Calculated properties

Nb2NiAl3 (P63/mmc), neutral Al-on-Ni antisite, 36-atom cell / PBEsol (remark: doubtful: the average over energy may be far from the value at the Fermi level itself, and can even change the other way) / density of states within about 0.4 eV of the Fermi level 0.419 states/eV per atom